First-principles data

At the LDA level, a (112̄0) slab of TiS [P6̄m2] (6.4 Å thick film) shows a mean distance to the nearest neighbour of 2.376 Å, a distance between the film's outermost nuclei of 5.120 Å and a shortest distance between two atoms of 2.350 Å.
At the PBEsol level, a slab cut parallel to the (001) plane of CoFe (thickness ≈ 8 Å, indexed as {110} in the underlying cubic cell, Ru substituted for the outermost Fe) shows a mean distance to the nearest neighbour of 2.404 Å, a height between the outermost atoms of 6.186 Å and a distance from a replaced site to the nearest atom of the rest of the film of 2.536 Å.
According to LDA, the (11-20) surface of TiWCN [P3m1] (7.2 Å film) has a mean distance to the nearest neighbour of 2.049 Å, a distance between the film's outermost nuclei of 5.558 Å and a shortest distance between two atoms of 1.931 Å.
According to PBE+D3(BJ), a nanosheet of 4H-SnS₂ (1L nanosheet) has a mean distance to the nearest neighbour of 2.581 Å, a height between the outermost atoms of 2.967 Å and a lattice constant a of 3.658 Å.
At the PBE level, the (110) surface of NbBi [I41md] (4.1 Å film) shows a mean distance to the nearest neighbour of 2.709 Å, a distance between the film's outermost nuclei of 3.595 Å and a shortest distance between two atoms of 2.562 Å.
According to r2SCAN, a (112̄0) slab of Si₃C [P3m1] (10.1 Å thick film) has a mean distance to the nearest neighbour of 1.990 Å, a distance between the film's outermost nuclei of 9.885 Å and a shortest distance between two atoms of 1.814 Å.
At the PBEsol level, a (010) slab of YAlGe [Cmcm] (20.6 Å thick film) shows a mean distance to the nearest neighbour of 2.790 Å, a distance between the film's outermost nuclei of 18.97 Å and a shortest distance between two atoms of 2.709 Å.
At the PBE level, the (10-10) surface of L11 PtCu [R-3m] (3.9 Å film) shows a mean distance to the nearest neighbour of 2.564 Å, a distance between the film's outermost nuclei of 2.419 Å and a shortest distance between two atoms of 2.544 Å.
At the PBEsol level, the (010) surface of CuAl3 [C2/m] (5.6 Å film) shows a mean distance to the nearest neighbour of 2.578 Å, a distance between the film's outermost nuclei of 4.259 Å and a shortest distance between two atoms of 2.515 Å.
According to PBE, a slab cut parallel to the (001) plane of GdN (roughly 10 Å in thickness, outermost Gd sites occupied by Y) has a mean distance to the nearest neighbour of 2.344 Å, a height between the outermost atoms of 7.285 Å and a distance from a replaced site to the nearest atom of the rest of the film of 2.338 Å.
According to PBE, a (100) slab of CaN₂ [I4/mmm] (3.6 Å thick film) has a mean distance to the nearest neighbour of 1.625 Å, a distance between the film's outermost nuclei of 1.897 Å and a shortest distance between two atoms of 1.243 Å.
According to PBE+D3(BJ), a nanosheet of TiS₂ [P3̄m1] (3 monolayers) has a mean distance to the nearest neighbour of 2.412 Å, a height between the outermost atoms of 14.02 Å and a mean spacing of the layers of 5.573 Å.
According to PBEsol, the (100) surface of NdRh2Si2 [I4/mmm] (6.0 Å film) has a mean distance to the nearest neighbour of 2.498 Å, a distance between the film's outermost nuclei of 4.133 Å and a shortest distance between two atoms of 2.333 Å.
At the PBE level, the (100) surface of PbCaO2 [Pmma] (9.8 Å film) shows a mean distance to the nearest neighbour of 2.308 Å, a distance between the film's outermost nuclei of 7.672 Å and a shortest distance between two atoms of 2.249 Å.
At the LDA level, a (110) slab of RuTi [Pm3̄m] (6.4 Å thick film) shows a mean distance to the nearest neighbour of 2.568 Å, a distance between the film's outermost nuclei of 4.256 Å and a shortest distance between two atoms of 2.525 Å.
According to PBE, a (010) slab of CoWP [Pnma] (7.5 Å thick film) has a mean distance to the nearest neighbour of 2.292 Å, a distance between the film's outermost nuclei of 5.822 Å and a shortest distance between two atoms of 2.206 Å.